According to r2SCAN, PaGeAs (No. 129) has a resistivity at 300 K of a square wire 8 nm wide in r2SCAN of 59.8 μΩ cm.

At the r2SCAN level, Li5MgSi2 (P-4m2) shows a resistivity at 300 K of a square wire 8 nm wide in r2SCAN of 35.0 μΩ cm.

At the r2SCAN level, the scandium zirconium niobium carbide ScZr2NbC4 (No. 139) shows a resistivity at 300 K of a square wire 8 nm wide in r2SCAN of 56.4 μΩ cm.

According to r2SCAN, the scandium hydride ScH (No. 129) has a resistivity at 300 K of a square wire 8 nm wide in r2SCAN of 43.1 μΩ cm.

At the r2SCAN level, Sc2AsSe (No. 194) shows a resistivity at 300 K of a square wire 8 nm wide in r2SCAN of 32.0 μΩ cm and a product of density and phonon-limited resistivity at 300 K of 131.2 μΩ cm g/cm³.

At the r2SCAN level, the barium platinum iridium nitride Ba2PtIrN2 (No. 47) shows a resistivity at 300 K of a square wire 8 nm wide in r2SCAN of 5.7 μΩ cm.

According to r2SCAN, the lutetium thorium phosphide LuThP2 (No. 123) has a resistivity at 300 K of a square wire 8 nm wide in r2SCAN of 27.9 μΩ cm.

According to r2SCAN, Heusler LiNi2Ge has a resistivity at 300 K of a square wire 8 nm wide in r2SCAN of 20.5 μΩ cm.

According to r2SCAN, intermetallic LiPt2Cu2 (No. 166) has a resistivity at 300 K of a square wire 8 nm wide in r2SCAN of 7.7 μΩ cm.

According to r2SCAN, the calcium zinc iodide Ca2Zn2I (No. 194) has a resistivity at 300 K of a square wire 8 nm wide in r2SCAN of 33.5 μΩ cm.

According to r2SCAN, CaSiH (Cmcm) has a resistivity at 300 K of a square wire 8 nm wide in r2SCAN of 26.6 μΩ cm.

At the r2SCAN level, BaLuTe2 (R-3m) shows a resistivity at 300 K of a square wire 8 nm wide in r2SCAN of 52.0 μΩ cm.

According to r2SCAN, intermetallic HfCuAl2 (No. 123) has a resistivity at 300 K of a square wire 8 nm wide in r2SCAN of 20.9 μΩ cm.

According to r2SCAN, intermetallic BaPt2Zn2 (No. 139) has a resistivity at 300 K of a square wire 8 nm wide in r2SCAN of 35.2 μΩ cm.

According to r2SCAN, La3V2N6 (I4/mmm) has a resistivity at 300 K of a square wire 8 nm wide in r2SCAN of 64.2 μΩ cm.

At the r2SCAN level, La2CCl (No. 166) shows a resistivity at 300 K of a square wire 8 nm wide in r2SCAN of 49.7 μΩ cm.